DFT results

HSE06 run on Ga3Al2AsP3Sb (C2) finished: energy of mixing ΔE_mix (reference states: Ga3Al2P4Sb and Ga3Al2As4Sb, both in space group Imm2) = 2.737 meV/atom